KBeBO₃ (P6₃/m) / r2SCAN+rVV10 / static dielectric constant 4.8
TiBeB (P6̄m2) / DFT-r2SCAN / heat of formation -0.58 eV atom⁻¹
Rb₂Hf₂O₅ (C2/m) / DFT-HSE06 / calculated minimum direct energy gap 5.15 eV
KAgRe2O8 (I-4) / r2SCAN+rVV10 / volume per atom 14.8 Å^3/atom
NaAuSb (F4̄3m) / DFT-r2SCAN / width of the spectral range with hyperbolic behavior 0.00 eV / C*_ab 32 / CIELAB lightness 63 / a* value 25 / CIE b* 20 / lowest plasma energy E_p over electric-field directions 5.40 eV
RuP₃ (Pnma) / DFT-r2SCAN / heat of formation -0.49 eV atom⁻¹
KLaMo₂O₆ (Fm3̄m) / DFT-r2SCAN / root-mean-square band velocity at E_F 4.50 10⁵ m/s
Li4Mg2CS2 (P-3m1) / r2SCAN+rVV10 with independent particles and HSE06's gap / independent-particle electronic dielectric constant 5.18 / difference in optical absorption threshold between polarizations 0.26 eV / photovoltaic efficiency limit for an absorber thickness of 500 nm 7.4 % / optical absorption coefficient α at 589 nm 0.00 per μm
ThAsSe (I4/mmm) / r2SCAN+rVV10, from the optical spectrum / intraband plasma energy ħω_p 4.06 eV
LaWN3 (R3c) / r2SCAN, of the electrons alone, at long wavelengths / optical index n 3.390 / Δn 0.414
Cs₂SbI₅ (P4/mmm) / DFT-r2SCAN / heat of formation -1.09 eV atom⁻¹
LuRh₂B₂ (I4/mmm) / DFT-PBEsol / volume per atom 12.3 Å^3/atom